r2SCAN molecular dynamics gives the recoil ejection of HF from the surface of initially bare Ge(100), with buckled dimers (p(2×2)), then modified (added HF: 6.3 per nm²) (kick along the outward normal to the group HF as a whole, which has no covalent bonds to the surface and whose F is outermost, 1.28 nm² cell at 0 K, one trajectory after a recoil of 1.415 eV) (remark: may be off, as the trajectory didn't conserve energy well) an atomic-sphere magnetic moment of the HF group at t = 136.3 fs of 0.00 μB, an atomic-sphere magnetic moment of the HF group at t = 163.3 fs of 0.00 μB and an atomic-sphere magnetic moment of the HF group at t = 191.8 fs of 0.00 μB.